crystal; case; method; remark; segregation energy relative to the most stable bulk Ir site (negative = bound) [eV]
interstitial C at the asymmetric 52.2° grain boundary (3 -4 0)/(2 -11 10) (Σ75) in fcc Ir; site ranked 113 of 160 from the most stable by a learned potential, 0.9 solute atoms per nm²; r2SCAN; not checked against measurements; -0.48